Calculated properties

## reaction Ir(cod)(Cp)* → Ir(cyclo[CCH2CH2CHCHCH2CH2CH])(Cp)* + H* on Ir(211) precovered with 7.7 O per nm², 1.82 nm² cell, cod: 1,5-cyclooctadiene
optB88-vdW//rev-vdW-DF2 results
remark: the same calculation in rev-vdW-DF2 missed its lab check on clean surfaces' barriers; the barrier may be too high, as the path starts above the reactants' lowest state; the barrier may be too low, as DFT didn't follow the whole path; any barrier to entering the layer is left out; DFT didn't follow the whole path
transition-state energy referenced to the vapor-phase reactant: -0.70 eV

## a single Hf adatom on Os(0001)
r2SCAN+rVV10 results
remark: this method missed its lab check on barriers
hopping diffusion barrier E_hop along the lowest-barrier direction: 0.463 eV